[r2SCAN] Mn2VSb3 in R-3c: G = 32 GPa, modulus of elasticity in tension = 82 GPa
[a test of r²SCAN's magnetic order (no splitting calculated)] MnCoO4 in I41md: mean AM spin splitting at the HSE06 level = 0.000 eV
[r2SCAN] Ru4EuSrAs4 in P4/mmm: magnetic moment per atom = 0.69 μ_B/atom
[r2SCAN] GdTl3O4 in R-3m: E_form = -1.59 eV per atom
[r²SCAN, on the structure from r²SCAN] TaMg2N3 in C2/m: electronic contribution to the dielectric constant (r2SCAN) = 7.31
[r2SCAN] NiNa2O2 in Immm, ISPIN = 1: G = 29 GPa, modulus of elasticity in tension = 79 GPa
[PBE] cubic CuLaO3: magnetic moment per atom = 0.00 μ_B/atom
[r²SCANh] orthorhombic lanthanum tantalate: calculated VBM–CBM gap = 4.77 eV
[r2SCAN] matlockite-type europium oxychloride: theoretical density = 6.33 g cm⁻³, E_hull (compound itself excluded from the hull) = -88 meV/atom, E_coh per atom = 5.00 eV per atom, density of states at the Fermi level = 0.24 per eV per atom [measured: density 6.42 g/cm³]
[r²SCAN+rVV10] Mo2LiO4 in P-1: theoretical density = 5.91 g cm⁻³, E_coh per atom = 5.68 eV per atom
[PBE] GaNi2Sc in P63/mmc: bulk modulus B = 121 GPa
[r2SCAN] NiUGe in Imm2: E_form = -0.51 eV per atom
[PBE linear response, Monte Carlo] Co2HfSi in Fm-3m, transition: Curie: TC from linear-response Jij = 522 K
[r2SCAN] HgHfF6 in P-6: cell volume per atom = 13.0 Å³ per atom
[r²SCAN+U] CrNiF5 in Immm: largest atomic magnetic moment = 2.35 μ_B, magnetisation μ0M = 0.00 T, energy gain of the FM state over the most stable alternative spin configuration = -21.8 meV per magnetic atom
[PBE] Al2Zn2Pu in I4/mmm: theoretical density = 7.51 g cm⁻³, E_hull (compound itself excluded from the hull) = 24 meV/atom, E_coh per atom = 2.72 eV per atom, density of states at the Fermi level = 1.66 per eV per atom
[r²SCAN+rVV10] bromine in Cmce: magnetic moment per atom = 0.00 μ_B/atom
[r²SCAN linear response] CoCsO2 in I-42d: magnon bandwidth from linear-response theory = 131 meV, Weiss temperature from linear-response exchange parameters = -694 K, magnon velocity from linear response = 46.0 km/s, Néel temperature in the mean-field approximation (linear response) = 855 K
[PBE] MnLa2H7 in R-3m: cell volume per atom = 14.6 Å³ per atom
[HSE06] KAgF4 in C2/m: calculated smallest direct gap = 4.10 eV
[r2SCAN] Ti3Al5Ge2 in I4/mmm: bulk modulus B = 115 GPa
[r²SCAN+rVV10] NbTaO5 in Cc: magnetic moment per atom = 0.00 μ_B/atom
[r2SCAN] Sr2Pt2In in Cmmm: magnetic moment per atom = 0.00 μ_B/atom
[r2SCAN] Al4Pt15Np in P3m1: cell volume per atom = 15.4 Å³ per atom